Calculated properties

LAK + a wind-force scattering model run on Cu2Al3 in P-3m1, jump of one host Al atom into a neighboring Al vacancy, 2.94 Å jump with fractional vector 0.33, 0.67, 0.35, from the 1a Al site to the 2d Al site (remark: the same calculation in r2SCAN missed its lab check; the calculated sign isn't robust) finished: electron-wind coefficient K = Z*_wind ρ for current along the jump (negative for a push along the electron flow) = -19 μΩ·cm
LAK + a wind-force scattering model run on Ag in Fm-3m, jump of one solute Al atom into a neighboring Ag vacancy, 2.9 Å jump with fractional vector 0, 0.5, 0.5 (remark: the same calculation in r2SCAN missed its lab check) finished: electron-wind coefficient K = Z*_wind ρ for current along the jump (negative for a push along the electron flow) = -393 μΩ·cm
r2SCAN + a wind-force scattering model run on Ta in Im-3m, jump of one matrix tantalum atom into an adjacent vacant tantalum site, jump distance 2.86 Å, fractional displacement (0.5, 0.5, 0.5) (remark: this method missed its lab check; its sign is often wrong in transition metals) finished: electron-wind coefficient K = Z*_wind ρ for current along the jump (negative for a push along the electron flow) = 100 μΩ·cm
PBEsol + a wind-force scattering model run on Ru in P63/mmc, jump of one solute Nb atom into a neighboring Ru vacancy, 2.7 Å jump with fractional vector 1, 1, 0 (remark: the same calculation in r2SCAN missed its lab check; its sign is often wrong in transition metals) finished: electron-wind coefficient K = Z*_wind ρ for current along the jump (negative for a push along the electron flow) = 102 μΩ·cm
r2SCAN + a wind-force scattering model run on AuAl in P2_1/m, jump of one matrix aluminum atom into an adjacent vacant aluminum site, migration between crystallographically equivalent 2e Al sites (shortest contact 2.61 Å, to Au), jump length 2.99 Å, jump vector [0.16, -0.5, 0.36] in units of the cell vectors, β = 92° setting (remark: this method missed its lab check) finished: electron-wind coefficient K = Z*_wind ρ for current along the jump (negative for a push along the electron flow) = -68 μΩ·cm
LAK + a wind-force scattering model run on NiSi in Pnma, jump of one matrix nickel atom into an adjacent vacant nickel site, jump distance 2.64 Å, fractional displacement (-0.5, 0, 0.12) (remark: the same calculation in r2SCAN missed its lab check; its sign is often wrong in transition metals) finished: electron-wind coefficient K = Z*_wind ρ for current along the jump (negative for a push along the electron flow) = -188 μΩ·cm
RPBE + a wind-force scattering model run on Cu in Fm-3m, hop of a single Pd impurity into an adjacent Cu vacancy, jump distance 2.53 Å, fractional displacement (0, 0.5, 0.5) (remark: the same calculation in r2SCAN missed its lab check) finished: electron-wind coefficient K = Z*_wind ρ for current along the jump (negative for a push along the electron flow) = -119 μΩ·cm
r2SCAN + a wind-force scattering model run on YSi in Cmcm, jump of one matrix silicon atom into an adjacent vacant silicon site, jump distance 4.28 Å, fractional displacement (-1, 0, 0) (remark: this method missed its lab check; not relaxed in its magnetic state; the calculated sign isn't robust; its sign is often wrong in transition metals) finished: electron-wind coefficient K = Z*_wind ρ for current along the jump (negative for a push along the electron flow) = -23 μΩ·cm
PBEsol + a wind-force scattering model run on HfAl in Cmcm, jump of one matrix hafnium atom into an adjacent vacant hafnium site, jump distance 4.12 Å, fractional displacement (0, -0.33, 0.5) (remark: the same calculation in r2SCAN missed its lab check; its sign is often wrong in transition metals) finished: electron-wind coefficient K = Z*_wind ρ for current along the jump (negative for a push along the electron flow) = -226 μΩ·cm
r2SCAN + a wind-force scattering model run on AuAl2 in Fm-3m, jump of one matrix aluminum atom into an adjacent vacant aluminum site, jump distance 3.01 Å, fractional displacement (0, 0, 0.5) (remark: this method missed its lab check) finished: electron-wind coefficient K = Z*_wind ρ for current along the jump (negative for a push along the electron flow) = -72 μΩ·cm
PBEsol + a wind-force scattering model run on W in Im-3m, hop of a single Rh impurity into an adjacent W vacancy, jump distance 2.74 Å, fractional displacement (0.5, 0.5, 0.5) (remark: the same calculation in r2SCAN missed its lab check; its sign is often wrong in transition metals) finished: electron-wind coefficient K = Z*_wind ρ for current along the jump (negative for a push along the electron flow) = -333 μΩ·cm
r2SCAN + a wind-force scattering model run on Ta2Si in I4/mcm, jump of one matrix tantalum atom into an adjacent vacant tantalum site, jump distance 2.85 Å, fractional displacement (0.33, -0.33, 0) (remark: this method missed its lab check; its sign is often wrong in transition metals) finished: electron-wind coefficient K = Z*_wind ρ for current along the jump (negative for a push along the electron flow) = 257 μΩ·cm
RPBE + a wind-force scattering model run on Cu3Al in Pmmn, jump of one host Cu atom into a neighboring Cu vacancy, 2.57 Å jump with fractional vector -0.5, -0.25, 0.17, from the 2b Cu site to the 4e Cu site, with the a axis shorter than b (remark: the same calculation in r2SCAN missed its lab check) finished: electron-wind coefficient K = Z*_wind ρ for current along the jump (negative for a push along the electron flow) = -71 μΩ·cm
RPBE + a wind-force scattering model run on MoSi2 in I4/mmm, jump of one matrix silicon atom into an adjacent vacant silicon site, jump distance 2.63 Å, fractional displacement (-0.5, -0.5, -0.17) (remark: the same calculation in r2SCAN missed its lab check; the scattering model may not suit this case; may be far off, as the crystal has few carriers; its sign is often wrong in transition metals) finished: electron-wind coefficient K = Z*_wind ρ for current along the jump (negative for a push along the electron flow) = 40 μΩ·cm
LAK + a wind-force scattering model run on TiSi2 in Cmcm, jump of one host Ti atom into a neighboring Ti vacancy, 3.53 Å jump with fractional vector 1, 0, 0 (remark: the same calculation in r2SCAN missed its lab check; its sign is often wrong in transition metals) finished: electron-wind coefficient K = Z*_wind ρ for current along the jump (negative for a push along the electron flow) = -378 μΩ·cm
RPBE + a wind-force scattering model run on Au in Fm-3m, hop of a single Nb impurity into an adjacent Au vacancy, jump distance 2.92 Å, fractional displacement (0, 0.5, 0.5) (remark: the same calculation in r2SCAN missed its lab check; not relaxed in its magnetic state; may depend on the cell's size) finished: electron-wind coefficient K = Z*_wind ρ for current along the jump (negative for a push along the electron flow) = -787 μΩ·cm
r2SCAN + a wind-force scattering model run on Mo5Si3 in I4/mcm, jump of one host Mo atom into a neighboring Mo vacancy, 2.86 Å jump with fractional vector 0, 0.15, -0.5, from the 16k Mo site to an equivalent one (remark: this method missed its lab check; its sign is often wrong in transition metals) finished: electron-wind coefficient K = Z*_wind ρ for current along the jump (negative for a push along the electron flow) = -220 μΩ·cm, wind effective valence multiplied by resistivity, K, for current flow parallel to c (negative sign for a wind force along the electron flow) = -268 μΩ·cm, electron-wind parameter K, effective wind charge number multiplied by resistivity, current in the basal plane perpendicular to c (negative sign: push along the electron flow) = -88 μΩ·cm
PBEsol + a wind-force scattering model run on Al6Re in Cmcm, jump of one matrix aluminum atom into an adjacent vacant aluminum site, Al site 8f → equivalent site, d = 2.69 Å, fractional (Δx, Δy, Δz) = (0, 0, 0.3) (remark: the same calculation in r2SCAN missed its lab check; the calculated sign isn't robust; its sign is often wrong in transition metals) finished: electron-wind coefficient K = Z*_wind ρ for current along the jump (negative for a push along the electron flow) = 13 μΩ·cm
PBEsol + a wind-force scattering model run on RhSi in P2_13, jump of one matrix rhodium atom into an adjacent vacant rhodium site, jump distance 2.89 Å, fractional displacement (-0.19, -0.31, 0.5) (remark: the same calculation in r2SCAN missed its lab check; may be far off, as the crystal has few carriers; its sign is often wrong in transition metals) finished: electron-wind coefficient K = Z*_wind ρ for current along the jump (negative for a push along the electron flow) = -178 μΩ·cm
LAK + a wind-force scattering model run on NiAl in Pm-3m, jump of one matrix nickel atom into an adjacent vacant nickel site, jump distance 2.86 Å, fractional displacement (1, 0, 0) (remark: the same calculation in r2SCAN missed its lab check; its sign is often wrong in transition metals) finished: electron-wind coefficient K = Z*_wind ρ for current along the jump (negative for a push along the electron flow) = -153 μΩ·cm
r2SCAN + a wind-force scattering model run on Al4Ca in I4/mmm, jump of one matrix aluminum atom into an adjacent vacant aluminum site, Al(4d) → Al(4e) jump of 2.65 Å, vector (0, 0.5, 0.14) in fractional coordinates (remark: this method missed its lab check; the scattering model may not suit this case) finished: electron-wind coefficient K = Z*_wind ρ for current along the jump (negative for a push along the electron flow) = -92 μΩ·cm, wind effective valence multiplied by resistivity, K, for current flow parallel to c (negative sign for a wind force along the electron flow) = 30 μΩ·cm, electron-wind parameter K, effective wind charge number multiplied by resistivity, current in the basal plane perpendicular to c (negative sign: push along the electron flow) = -152 μΩ·cm
r2SCAN + a wind-force scattering model run on Ir in Fm-3m, hop of a single Ge impurity into an adjacent Ir vacancy, jump distance 2.72 Å, fractional displacement (0, 0.5, 0.5) (remark: this method missed its lab check; its sign is often wrong in transition metals) finished: electron-wind coefficient K = Z*_wind ρ for current along the jump (negative for a push along the electron flow) = 42 μΩ·cm
PBEsol + a wind-force scattering model run on Zr2Si in I4/mcm, jump of one matrix silicon atom into an adjacent vacant silicon site, jump distance 2.65 Å, fractional displacement (0, 0, -0.5) (remark: the same calculation in r2SCAN missed its lab check; the scattering model may not suit this case; its sign is often wrong in transition metals) finished: electron-wind coefficient K = Z*_wind ρ for current along the jump (negative for a push along the electron flow) = 407 μΩ·cm
r2SCAN + a wind-force scattering model run on Al in Fm-3m, hop of a single Co impurity into an adjacent Al vacancy, jump distance 2.83 Å, fractional displacement (0, 0.5, 0.5) (remark: this method missed its lab check; rough, as its electronic state may switch along the path; the functionals differ widely) finished: electron-wind coefficient K = Z*_wind ρ for current along the jump (negative for a push along the electron flow) = -438 μΩ·cm
LAK + a wind-force scattering model run on PtSi in Pnma, jump of one host Si atom into a neighboring Si vacancy, 2.86 Å jump with fractional vector -0.36, -0.5, -0.17 (remark: the same calculation in r2SCAN missed its lab check; the crystal distorts easily, so it may depend on the cell; its sign is often wrong in transition metals) finished: electron-wind coefficient K = Z*_wind ρ for current along the jump (negative for a push along the electron flow) = -84 μΩ·cm
PBEsol + a wind-force scattering model run on Rh in Fm-3m, jump of one solute Co atom into a neighboring Rh vacancy, 2.69 Å jump with fractional vector 0, 0.5, 0.5 (remark: the same calculation in r2SCAN missed its lab check; its sign is often wrong in transition metals) finished: electron-wind coefficient K = Z*_wind ρ for current along the jump (negative for a push along the electron flow) = 45 μΩ·cm
LAK + a wind-force scattering model run on Al2Sc in Fd-3m, jump of one matrix scandium atom into an adjacent vacant scandium site, jump distance 3.27 Å, fractional displacement (0.25, 0.25, 0.25) (remark: the same calculation in r2SCAN missed its lab check; its sign is often wrong in transition metals) finished: electron-wind coefficient K = Z*_wind ρ for current along the jump (negative for a push along the electron flow) = -295 μΩ·cm
RPBE + a wind-force scattering model run on HfSi2 in Cmcm, jump of one matrix silicon atom into an adjacent vacant silicon site, diffusion step of 3.4 Å between Si sites, from 4c (closest atom Si, 2.58 Å away) to 4c (closest atom Si, 2.39 Å away), displacement 0, -0.2, -0.5 in lattice coordinates (remark: the same calculation in r2SCAN missed its lab check; its sign is often wrong in transition metals) finished: electron-wind coefficient K = Z*_wind ρ for current along the jump (negative for a push along the electron flow) = -51 μΩ·cm
LAK + a wind-force scattering model run on Al3Nb in I4/mmm, jump of one matrix niobium atom into an adjacent vacant niobium site, 3.83 Å hop along (-1, 0, 0) in fractional coordinates, D0_22 phase (remark: the same calculation in r2SCAN missed its lab check; the scattering model may not suit this case; may be far off, as the crystal has few carriers; another atom leaves its site on the way; its sign is often wrong in transition metals) finished: electron-wind coefficient K = Z*_wind ρ for current along the jump (negative for a push along the electron flow) = -448 μΩ·cm
r2SCAN + a wind-force scattering model run on CaSi in Cmcm, jump of one matrix silicon atom into an adjacent vacant silicon site, jump distance 2.44 Å, fractional displacement (0, -0.14, -0.5) (remark: this method missed its lab check) finished: electron-wind coefficient K = Z*_wind ρ for current along the jump (negative for a push along the electron flow) = -426 μΩ·cm, K (= Z*_w·ρ, I ∥ b, negative along the electron flow) = -379 μΩ·cm, wind effective valence multiplied by resistivity, K, for current flow parallel to c (negative sign for a wind force along the electron flow) = -453 μΩ·cm
PBEsol + a wind-force scattering model run on Ni5Al3 in Cmmm, jump of one matrix nickel atom into an adjacent vacant nickel site, 2.6 Å hop from Ni 2a to Ni 4h, jump vector (0.28, 0, 0.5) in fractional coordinates, a < b (remark: the same calculation in r2SCAN missed its lab check; its sign is often wrong in transition metals) finished: electron-wind coefficient K = Z*_wind ρ for current along the jump (negative for a push along the electron flow) = -64 μΩ·cm
PBEsol + a wind-force scattering model run on Al2Ti in Cmmm, jump of one host Ti atom into a neighboring Ti vacancy, 2.99 Å jump with fractional vector 0.5, 0.19, 0, with the a axis shorter than b (remark: the same calculation in r2SCAN missed its lab check; not relaxed in its magnetic state; its sign is often wrong in transition metals) finished: electron-wind coefficient K = Z*_wind ρ for current along the jump (negative for a push along the electron flow) = -80 μΩ·cm